DFT results

| compound | symmetry | functional | energy of formation [eV per atom] |
|---|---|---|---|
| orthorhombic K8P2Po | Immm | r2SCAN+rVV10 | -0.55 |
| Tl2CuMgCl5 | Cmc21 | r2SCAN+rVV10 | -1.41 |
| tetragonal LaMgGa2Al | I-4m2 | r2SCAN | -0.55 |
| trigonal Pt2Ga2Al | P-3m1 | r2SCAN | -0.79 |